Calculated properties

* PtCu4 [I4/m, No. 87]: r²SCAN+SOC DOS near EF (about ±0.2 eV) 0.330 states/eV per atom
* Ac4N2Se3 [C2/m, No. 12]: DSH calculated band gap 2.32 eV